DFT results

1. KGeTaO5 (space group C2/c): HSE theoretical E_gap 5.01 eV
2. Pd₅ZnSe (space group P4/mmm): r²SCAN theoretical E_gap 0.00 eV